DFT results

r2SCAN predicts that a Zr₂AlSi₂(121) slab (space group Immm) has a surface energy per unit area of 1.40 J m⁻².
r2SCAN predicts that a Gd₃GaO₆(221) slab (space group Cmc2₁) (remark: may be polar) has a surface energy per unit area of 1.19 J m⁻².